Computed values

formula, system, functional, remark, distance along the interface normal from the film's last cations to the 1st electrode layer [Å], first-layer buckling of the electrode [Å], areal Bader charge density of the nearer half of the electrode [e/nm²], mean O Bader charge (outermost O sites of the film) [e], furthest extent of the film's oxygen beyond its last cation layer towards the electrode [Å]
Cr(001)/P4mm-PbTiO3(001)/Cr(001) junction in short circuit, "16 cation planes thick, ending in TiO2 below and PbO above, bcc Cr strained to fit the film, abrupt single-domain model, polarized away from the top interface, at the interface that the polarization points away from", r2SCAN+rVV10, not checked against measurements, 2.49, 0.40, 3.24, -1.16, 0.58